{"formula": "second intermediate in the aqueous cleavage of the Si-N bond of Si(NHSiH3)(OH)2-NHSiH3 (a cluster model of silicon nitride) by F⁻ with NH4⁺", "case": "3 further explicit waters, etchant at 1 mol/L, its parts already together, associative path; at this point: adduct", "xc": "ωB97M-V/SMD//B3LYP-D4", "Wiberg bond index of the Si–N bond to the leaving group": 0.41, "central Si atomic charge (IAO) [e]": 1.84, "leaving N atom charge (IAO) [e]": -0.94, "Wiberg bond order of the new Si–F bond": 0.49}
{"formula": "intermediate of HF-mediated Si-N bond scission in SiF3-N(SiH3)2 (silicon nitride cluster model) in aqueous solution", "case": "no further explicit waters, etchant at 1 mol/L, associative path; at this point: adduct", "xc": "ωB97M-V/SMD//B3LYP-D4", "Wiberg bond index of the Si–N bond to the leaving group": 0.44, "central Si atomic charge (IAO) [e]": 2.06, "leaving N atom charge (IAO) [e]": -1.10}